DFT results

[DFT (PBEsol)] anatase TiO2 (I41/amd), Lu substituting for Ti, 1 in 10: total spin moment per cell = 0.994 Bohr magnetons, largest single-site spin moment (m_max) = 0.102 Bohr magnetons
[TM] post-perovskite MgGeO3 (Cmcm, orthorhombic), In_Ge, 25% In: total spin moment per cell = 0.999 Bohr magnetons, largest single-site spin moment (m_max) = 0.179 Bohr magnetons
[mBEEF] alpha-quartz GeO2 (P3121), Fe substituting for Ge, 1 in 9: total spin moment per cell = 4 Bohr magnetons, largest single-site spin moment (m_max) = 3.220 Bohr magnetons
[r2SCAN meta-GGA] rhombohedral CsClF2 (R-3m, rhombohedral), S_Cl, 1 in 8: total spin moment per cell = 1 Bohr magnetons, largest single-site spin moment (m_max) = 0.380 Bohr magnetons